Computed values

Within MACE-MPA-0 (machine-learned potential), the (112̄0) hexagonal Co₃Ag surface [P6̄m2, no. 187] (d_slab = 5.2 Å) is found to have a γ_surf of 1.6 J/m².
Within DFT (LDA), the (010) surface of InBiS2 [C2/m] (3.7 Å film) is found to have a calculated min. direct gap of 0.686 eV.
trigonal MgPb₂SSe₂ [P3m1, no. 156] was studied in PET-OMat-S (machine-learned potential) (remark: without LO-TO splitting), where its top zone-centre optical mode equals 230 1/cm.
Within DFT-r2SCAN, Ru substituting for In (site 3 of 3) in Pt3In2 [P63/mmc] (1 in 16) is found to have a density of electronic states g(E) within roughly 0.4 eV on either side of the Fermi level of 0.274 states/eV per atom, a spin polarization near E_F of -8.15 %, a total spin moment per cell of 3.577 μB and a largest single-site spin moment (m_max) of 2.448 μB.
A neutral germanium vacancy in hexagonal Fe₆BGe₂ [P6̄2m, no. 189] (27-atom cell, μ_i = μ_i(pure element)) was studied in DFT-r2SCAN (remark: doubtful: it includes the strain energy of another functional's geometry), where its defect formation energy equals 1.3 eV.
the (100) tetragonal Zr₂Nb surface [P4/nmm, no. 129] (d_slab = 8.3 Å) was studied in optPBE-vdW, where its density of electronic states g(E) within roughly 0.2 eV on either side of the Fermi level equals 1.472 states/eV per atom.
A substitutional hafnium impurity at the titanium site (next to 8 Ru) in tetragonal Ti₄MoRu₃ [P4/mmm, no. 123] (1 out of 16) was studied in DFT-PBEsol, where its density of electronic states g(E) within roughly 0.4 eV on either side of the Fermi level equals 0.574 states/eV per atom.
A neutral sulfur vacancy (next to 1 Ag, 1 Sc and 2 Zr) in orthorhombic ScAgZrS₄ [Imma, no. 74] (28-atom cell, μ_i = μ_i(pure element)) was studied in r2SCAN+rVV10 (remark: doubtful: it includes the strain energy of another functional's geometry), where its defect formation energy equals 3.7 eV.